1. FeMg2Y2 (#139): DFT (r2SCAN) net magnetization 0.00 μB per atom
2. Ba2InF8 (P-1): DFT (r2SCAN) m*_DOS (electrons) 15 m_0, effective density of states for electrons at T = 300 K 1.4e+21 per cm³, energy separation to the next conduction band of the same spin 4.59 eV, energy offset to the CBM of the other spin channel 4.64 eV, hole effective mass mh* 6.8 m_0, mdh* 9.6 m_0